Computed values

## tetragonal Cu1 Ge1 Ta1 [P4/nmm]
DFT (r2SCAN) results
E_form: -0.22 eV atom⁻¹

## tetragonal plumbic oxide [I4₁/amd], biaxial ε_∥ = -1.5%, (100) plane
hybrid DFT (HSE06) results
theoretical band-gap energy: 0.83 eV
experimental value: unstrained PbO2 (β, P42/mnm): optical gap 1.7 eV